[r2SCAN+D3(BJ)] In4PAsSb2 (I-4) (remark: doubtful: the gap is so narrow that the bands may be inverted): directionally averaged hole effective mass (harmonic mean) = 0.045 m_e
[r2SCAN meta-GGA] cubic Ba₃SiO₅ (P4̄3m, no. 215) (remark: doubtful): directionally averaged hole effective mass (harmonic mean) = 1.034 m_e
[r2SCAN meta-GGA] YLuV2O8 (I-4): directionally averaged hole effective mass (harmonic mean) = 2.172 m_e
[DFT (PBEsol)] orthorhombic K₂Tl₂Se₃S (Fmm2, no. 42): directionally averaged hole effective mass (harmonic mean) = 0.826 m_e, isotropic shear modulus μ (Hill approximation) = 12.10 GPa, VRH Young's modulus = 30.69 GPa, largest normal-mode wavenumber at the simulation cell's Brillouin-zone center = 257.5 cm^-1, KTlSe₂–KTlS₂ mixing energy (I4/mcm endmembers as reference) = 3.358 meV per atom, VRH Poisson's ratio = 0.268
[r2SCAN meta-GGA] triclinic Li₂Tl₂STeSe₂ (P1, no. 1): directionally averaged hole effective mass (harmonic mean) = 0.373 m_e, largest normal-mode wavenumber at the simulation cell's Brillouin-zone center = 362.0 cm^-1, Li₂Tl₂STe₃–Li₂Tl₂SSe₃ mixing energy (C2 endmembers as reference) = 4.130 meV per atom
[r2SCAN+D4] monoclinic BiGaO₃ (Cm, no. 8): directionally averaged hole effective mass (harmonic mean) = 0.912 m_e
[DFT (PBEsol)] tetragonal AlBN₂ (P4̄m2, no. 115) (remark: doubtful): directionally averaged hole effective mass (harmonic mean) = 0.710 m_e
[AK13] orthorhombic Ga₃AlP₃Sb (Amm2, no. 38): directionally averaged hole effective mass (harmonic mean) = 0.235 m_e
[MS0] MgBi2S6 (C2/m) (remark: doubtful): directionally averaged hole effective mass (harmonic mean) = 1.403 m_e
[mBEEF] triclinic AlPOTe₂Se (P1, no. 1): directionally averaged hole effective mass (harmonic mean) = 1.120 m_e, AlPOSe₃–AlPOTe₃ mixing energy (P1 endmembers as reference) = 7.554 meV per atom
[DFT (PBEsol)] rhombohedral CuScTe₂ (R3m, no. 160) (remark: doubtful: the gap is so narrow that the bands may be inverted): directionally averaged hole effective mass (harmonic mean) = 0.558 m_e
[WC] CsNaHgS2 (I-4m2): directionally averaged hole effective mass (harmonic mean) = 0.455 m_e, isotropic shear modulus μ (Hill approximation) = 12.75 GPa, VRH Young's modulus = 32.41 GPa, C11 = 53.92 GPa, C12 = 12.66 GPa